Simulation summary

We ran HSE06 on near-interfacial H_i defect in an a-Al2O3/a-In3GaZn2O8 stack (within amorphous Al2O3, 5.8 Å off interface 1, attached to 1 O in charge state q = +1, to 2 Al in charge state q = -1, electron chemical potential at the VBM of a-In3GaZn2O8, H2 molecules as reference) (remark: one site in one model; not checked against measurements) and found that its defect formation energy in charge state 0 is 2.58 eV.